DFT results

Crystal  Symmetry  Theory  Mean distance from the Na site to its 4 nearest neighbours [Å]
Na6TaNbO16  C2  PBE  2.392
Na2TaNbO6  C2  r2SCAN  2.319
Na2SnHfO4  Cm  rev-vdW-DF2  2.256
Na4SiCO6  C2  PBE  2.422